Calculated properties

Within r2SCAN+D3(BJ), SnZrS$_{4}$ (P2/m) (remark: doubtful: the gap is so narrow that the bands may be inverted) is found to have an average electron effective mass of 0.42 m₀. LiGePSe (R3m) was studied in DFT-r2SCAN, where its average electron effective mass equals 0.11 m₀. Zn$_{2}$CdBeS$_{4}$ (R3m) was studied in r2SCAN+D3(BJ)-ATM, where its average electron effective mass equals 0.23 m₀. Within optB88-vdW, NbScLaNaO$_{6}$ (R3) is found to have an average electron effective mass of 2.57 m₀. Within DFT-PBEsol, In$_{2}$S$_{2}$Te (I4$_{1}$md) is found to have an average electron effective mass of 0.21 m₀. Within DFT-r2SCAN, Mg$_{2}$Li$_{2}$SbAs (P4mm) is found to have an average electron effective mass of 0.34 m₀. GaIn$_{2}$P$_{3}$ (Cmc2$_{1}$) was studied in DFT-r2SCAN, where its average electron effective mass equals 0.10 m₀. Within DFT-r2SCAN, Cs2SrRuO6 (Fm-3m) is found to have an average electron effective mass of 0.88 m₀.